First-principles data

Formula	Symmetry	Theory	Net magnetic moment [μB/atom]
Li$_2$SnN$_2$ (lithium tin nitride)	P$\bar{3}$m1	HSE06	0.0
Tc3AlC	Pm-3m	r²SCAN	0.0
Ba$_6$O$_5$(OH)$_2$	P1	r²SCAN	0.0
Sr$_2$Mg$_{17}$ intermetallic	R$\bar{3}$m	r²SCAN	0.0